Computed values

formula & space group & functional & result \\
\hline
Ag$_{8}$TeSe$_{6}$ & No. 31 & r²SCAN & volume 23.3 Å³/atom \\
Pd$_{4}$Ti$_{2}$ZrAs$_{4}$ & No. 6 & r²SCAN & nearest neighbours (Pd–As) 2.43 Å; nearest neighbours (Ti–As) 2.54 Å; nearest neighbours (Zr–As) 2.73 Å \\
SnAg$_{3}$Sr & No. 8 & r²SCAN & mean Bader basin volume (Sr) 20.9 Å³; mean Bader basin volume (Ag) 24.6 Å³; mean Bader basin volume (Sn) 28.5 Å³ \\
Zn$_{7}$IrCa$_{2}$ & No. 115 & r²SCAN & interband ε2 (0.5 eV) 93; interband ε2 (0.75 eV) 71; interband ε2 (1 eV) 54; interband ε2 (1.25 eV) 30; interband ε2 (1.5 eV) 20; interband ε2 (2 eV) 12 \\
Ni$_{3}$Mn$_{2}$NbP$_{6}$O$_{24}$ & No. 1 & r²SCAN+U & electron density of states mass 2.1 m_e; effective density of conduction states at 300 K 7.9e+19 per cm³; distance to the next conduction band of its spin 0.19 eV; distance to the conduction bottom of the other spin 2.66 eV; hole mass 3.7 m_e; hole density of states mass 3.2 m_e \\
Zn$_{2}$MgNaF$_{8}$ & No. 12 & r²SCAN & magnetic moment 0.08 μB/atom \\
spinel Mn$_{2}$CdO$_{4}$ & - & r²SCAN+U & distance to the next valence band of its spin 0.21 eV \\
La2Y4Ge3O2 & I4/mmm & r²SCAN & mean Bader basin volume (La) 26.3 Å³; mean Bader basin volume (Y) 15.7 Å³; mean Bader basin volume (Ge) 37.5 Å³; mean Bader basin volume (O) 14.3 Å³ \\
Au$_{4}$AgCu$_{7}$ & No. 12 & r²SCAN & mean Bader basin volume (Cu) 11.5 Å³; mean Bader basin volume (Ag) 16.4 Å³; mean Bader basin volume (Au) 19.2 Å³ \\
Mo$_{4}$YNa$_{5}$O$_{16}$ & No. 88 & r²SCAN shifted to the HSE06 gap & refractive index at long wavelengths 1.90; electronic permittivity 3.61; refractive index at 589 nm 1.94; birefringence at long wavelengths 0.003; birefringence at 589 nm 0.004; Abbe number 30 \\
CoFeGe2O6 & C2/c & r²SCAN+U & mean spins with what they induce (Co) 3 μB; mean spins with what they induce (Fe) 4 μB \\
AuLaSb & No. 194 & r²SCAN+rVV10 & absorption of a small sphere in water (400 to 700 nm) 13 μm²/μm³; absorption of a small sphere in water (700 to 1350 nm) 3.3 μm²/μm³ \\